DFT results

nickel monoaluminide in Pm-3m, H_i-O_Ni defect pair (O off-center), CsCl type structure, 108-site supercell, 2.09 Å apart, sharing no host neighbours, H beside 1 Ni, O beside 4 Al and 1 Ni by r²SCAN → displacement of O from the ideal lattice site 1.23 angstrom